First-principles data

compound  system  theory  minimum Cu–Cu bond length [Å]  maximum Cu–Cu bond length [Å]  Cu–S bond length to the adsorbate [Å]
clean (111) surface of copper  surface Cu atom (bonded to 9 Cu, and to S of the adsorbate; 0.1 Å above the adsorbate-free surface's top heavy atom) beside intact adsorbed MeSH, coverage 1.14 per nm²  r2SCAN+rVV10  2.54  2.58  2.31